Calculated properties

Crystal  Symmetry  System  Functional  Remark  Result
non-crystalline Ga-Zn oxide of metal composition Ga:Zn = 1:1  -  Zn atom (with a share of the trapped electrons; neighbours O at 2.00, 2.03 and 2.03 Å; nearest metal Ga at 2.36 Å; 2.88 Å from the defect) at interstitial H (charge -1; as a hydroxyl; nearest metals Ga at 2.5 Å, Ga at 2.6 Å, Zn at 2.6 Å, Zn at 2.9 Å and Zn at 3.4 Å)  r2SCAN meta-GGA  not checked against measurements; a learned potential made the glass; metals trap two of the electrons; includes a lasting rearrangement of the glass; without the cell's charged background, about 0.2 eV higher per unit of positive charge; with the core hole its sign may differ  Zn 1s BE shift (initial state only) vs. mean Zn BE of the defect-free film 0.35 eV; initial-state chemical shift of the Zn 1s XPS binding energy from the same atom's defect-free value 0.24 eV
originally adsorbate-free amorphous InGaZnO$_4$ following an uptake of 12.0 HCl per nm²  -  reaction HCl(g) → HCl(surface, split or whole), 1.16 nm² cell  HSE06//r²SCAN+rVV10  not checked against measurements; a rebuilt layer, which a real surface needn't reach; one patch of a glass that a learned potential made  mean reaction energy between 7.7 nm⁻² and this coverage -1.14 eV
non-crystalline In-Zn oxide of metal composition In:Zn = 1:1  -  nearest metal to an H on metal at interstitial H (charge -1)  r²SCAN ΔSCF  not checked against measurements; a learned potential made the glass; some sites may ionize in a larger cell; some sites include a lasting rearrangement of the glass; most sites probably have a lower form  Zn 2p ΔBE spread (1σ over the 18 selected sites that are Zn) 0.26 eV
MgO  Fm-3m  N on O's site next to interstitial H, charge -1, spin 1/2, about Cs symmetry, nucleus: O with 1 H at 1.91 Å and 6 Mg at 2.02 to 2.26 Å, 1.91 Å from the atom with the most spin, mean of 2 alike  HSE06 hybrid DFT  this charge is never the stable one  smallest-magnitude principal value of the ¹⁷O hyperfine tensor -71.5 MHz; intermediate-magnitude principal value of the ¹⁷O hyperfine tensor -71.6 MHz; ¹⁷O principal hyperfine coupling constant (largest in magnitude) -134 MHz; core-polarization contribution to the ¹⁷O isotropic hyperfine coupling constant 16.2 MHz